Task: estimate the PBEsol result for Zn substituting for In (site 3 of 3) in In6As5Sb (P-4m2) (8.33% Zn) (remark: doubtful).
Answer: net spin moment of the cell 0.377 μB and largest spin moment on one atom 0.041 μB

Task: estimate the PBEsol result for a neutral Ra vacancy defect in Br4 Ra1 Sr1 (R-3m) (24-site supercell) (remark: doubtful).
Answer: net spin moment of the cell 0.449 μB and largest spin moment on one atom 0.052 μB

Q: What does LDA give for substitutional Co on the Ge site in α-GeSe (Pnma) (1 in every 16 substituted)?
A: The net spin moment of the cell is 2.902 μB and the largest spin moment on one atom is 2.088 μB.

Q: What does LDA give for substitutional Ir on the Si site in cubic perovskite SrSiO3 (Ir doping level: 12.5%)?
A: The net spin moment of the cell is 0.998 μB and the largest spin moment on one atom is 0.493 μB.

Task: estimate the r2SCAN result for neutral interstitial H in Ba1 La2 O6 Ru1 (R-3) (40-site supercell).
Answer: net spin moment of the cell 7 μB and largest spin moment on one atom 1.318 μB

Task: estimate the rVV10 result for substitutional Nb on the vanadium site in Cd1 Cl6 V2 (C2/m) (1 in every 6 substituted) (remark: not the ground state; doubtful: the cells may be in different spin or electronic states, so their differences needn't come from the stated change).
Answer: net spin moment of the cell 12 μB

Task: estimate the PBEsol+SOC result for Ni substituting for Zn in stannite Cu2ZnGeS4 (I-42m) (1 in 4) (remark: doubtful: the moment doesn't fit the electron count, so bands are partly filled on this k-mesh).
Answer: net spin moment of the cell 1.268 μB, largest spin moment on one atom 0.724 μB and largest orbital moment on one atom, in size 0.152 μB

Task: estimate the TASK result for a neutral Li interstitial in YbCrO3 (Pnma) (40-atom cell) (remark: 4f levels left out; 4f moments left out).
Answer: net spin moment of the cell 25 μB and largest spin moment on one atom 3.118 μB

Task: estimate the HISS result for a neutral La vacancy in KLaFe2O6 (P4/mmm) (40-atom cell) (remark: doubtful).
Answer: net spin moment of the cell 29 μB

Q: What does PBEsol give for neutral interstitial Li in La1 O6 Y3 (R3) (30-site supercell)?
A: The net spin moment of the cell is 1 μB and the largest spin moment on one atom is 0.082 μB.

Q: What does r2SCAN give for P substituting for Cu in Cu2O (Pn-3m) (1 in 32) (remark: doubtful: the moment doesn't fit the electron count, so bands are partly filled on this k-mesh)?
A: The net spin moment of the cell is 1.852 μB and the largest spin moment on one atom is 0.341 μB.

Task: estimate the LDA result for substitutional Ni on the Si site (site 2 of 2) in 4H-SiC (1 in every 16 substituted) (remark: doubtful: the moment doesn't fit the electron count, so bands are partly filled on this k-mesh).
Answer: net spin moment of the cell 0.812 μB and largest spin moment on one atom 0.362 μB

Q: What does r2SCAN give for substitutional Co on the Ge site (site 1 of 2) in α-Ge3N4 (1 in every 12 substituted)?
A: The net spin moment of the cell is 5 μB and the largest spin moment on one atom is 2.917 μB.

Task: estimate the r2SCAN result for substitutional Bi on the Sn site in O4 Sn1 Sr2 (P42/ncm) (1 in every 4 substituted) (remark: doubtful).
Answer: net spin moment of the cell 0.375 μB and largest spin moment on one atom 0.071 μB

Task: estimate the r2SCAN+D4 result for neutral interstitial B in Al4 B1 Ga3 N8 (Cm) (48-site supercell).
Answer: net spin moment of the cell 1 μB and largest spin moment on one atom 0.282 μB

Task: estimate the PBEsol result for substitutional Zn on the Co site (site 3 of 4) in Co7 Nb2 Ru1 Ta2 (C2/m) (1 in every 21 substituted) (remark: doubtful).
Answer: net spin moment of the cell 1.244 μB